Computed values

Calculations on SbB₃N₄ (Pmm2, No. 25) with PBE+D3(BJ) yield a density ρ of 3.329 g/cm³, an average distance from each atom to its closest neighbor of 1.482 Å, an a of 2.637 Å, a lattice constant b of 6.454 Å, a lattice parameter c of 6.160 Å and an average distance from the Sb site to its 3 nearest neighbors of 2.242 Å.